{"compound": "Cu", "space_group": "Fm-3m", "system": "P migration by the interstitial mechanism", "method": "r2SCAN+rVV10 on rescaled r2SCAN geometries", "remark": "not checked against measurements", "activation barrier for 3D migration neglecting zero-point vibrational energy [eV]": 0.65, "energy barrier to diffusion in 3D with zero-point vibrational energy from r2SCAN [eV]": 0.63}
{"compound": "Si(100)-(2×1), with one H on each dimer atom", "system": "C atom (in C3H7Cl2Si; bonded to 2 H, C and Si) of the adsorbed product of the step Si-H* + Si(nPr)Cl3 → Si-Si(nPr)Cl2* + HCl, coverage 0.85 per nm²", "method": "HSE06 ΔSCF on r2SCAN+rVV10 geometries", "remark": "not checked against measurements; the product may have lower forms", "core-level C 1s binding-energy shift (relative to C bonded to 2 H, C and Si in gaseous Si(nPr)Cl3) [eV]": -1.64}
{"compound": "an isolated pair of neutral F and Si atoms", "system": "lowest electronic state found", "method": "scalar-relativistic r2SCAN", "energy of the highest occupied orbital at an internuclear distance of 0.1 Å [eV]": -2.51, "energy of the highest occupied orbital at an internuclear distance of 0.125 Å [eV]": -2.63, "energy of the highest occupied orbital at an internuclear distance of 0.15 Å [eV]": -1.80, "energy of the highest occupied orbital at an internuclear distance of 0.2 Å [eV]": -5.16, "energy of the highest occupied orbital at an internuclear distance of 0.25 Å [eV]": -6.36, "energy of the highest occupied orbital at an internuclear distance of 0.3 Å [eV]": -6.01}
{"compound": "C6* chain formation from the C6* ring on iridium (111)", "system": "chain-C6: a chain of bare carbon atoms, ring-C6: a ring of bare carbon atoms", "method": "harmonic transition-state theory on RPBE//rev-vdW-DF2", "log₁₀ of the forward rate constant kf (s⁻¹) at 200 °C": -0.8, "log₁₀ of the forward rate constant kf (s⁻¹) at 300 °C": 1.8, "log₁₀ of the forward rate constant kf (s⁻¹) at 400 °C": 3.6, "log10 of the reverse rate constant in s⁻¹ at 300 °C": -1.6}